First-principles data

Crystal  Symmetry  Method  States at the Fermi level [per eV per atom]
Pd4InGe  Pnma  r2SCAN  0.35
orthorhombic ScHf2Ag  Pmma, no. 51  r2SCAN  0.70
tetragonal PdCu3Zn4  P4/mmm, no. 123  r2SCAN  0.27
hexagonal Zr3IrPdAuZn3  P-6, no. 174  r2SCAN  0.48
tetragonal La2Pt4AuSi3  P-4m2, no. 115  r2SCAN  0.42
trigonal ordered Ba1.5Ca0.5SbO3  P-3m1, no. 164  r2SCAN  0.26
NpSiH  Cmcm  r2SCAN  0.22
CsHgPo  Immm  r2SCAN+rVV10  0.018
NbW5  Cmmm  r2SCAN  0.35
LiMgAuSn  F-43m  r2SCAN  0.13
orthorhombic Nb14RhPd  Cmmm, no. 65  r2SCAN  0.89
BaCu2As2  I4/mmm  r2SCAN  0.48
Nb4AgAu5  P4/mmm  r2SCAN  0.62
triclinic KAg2HfCl8  P-1, no. 2  r2SCAN+rVV10  0.14
orthorhombic Ca2Zn3Ge  Pmc21, no. 26  r2SCAN  0.32
orthorhombic V3CP  Cmcm, no. 63  r2SCAN  0.69
rhombohedral Ca3Ni2Pd7  R-3m, no. 166  r2SCAN  0.53
rhombohedral BaPdZn2  R3m, no. 160  r2SCAN  0.59
Ag3Ga6Al  P-3m1  r2SCAN  0.27
cubic Ni3CrSe4  P-43m, no. 215  r2SCAN  0.70
tetragonal Ca2Pt3ZnGa4  P-4m2, no. 115  r2SCAN  0.45
MgAu2  C2/m  r2SCAN  0.29
orthorhombic Ag3Sb  Pmmn, no. 59  r2SCAN  0.20
orthorhombic LaMg4Ni2  Cmmm, no. 65  r2SCAN  0.59
orthorhombic Y2TiPt2In3  Amm2, no. 38  r2SCAN  0.50
Sc5Ru4Al  P4/mmm  r2SCAN  0.54
trigonal Sr2CaAg3  P-3m1, no. 164  r2SCAN  0.80
rhombohedral Ce2Fe12Co5  R-3m, no. 166  r2SCAN  0.98
Ti2Co3Ga2  R-3m  r2SCAN  0.30
tetragonal Sc2MnInC  P4/mmm, no. 123  r2SCAN  0.34
orthorhombic Sr3Rh2Ge7  Cmmm, no. 65  r2SCAN  0.46
tetragonal La5Ni2Te  I4/mcm, no. 140  r2SCAN  0.90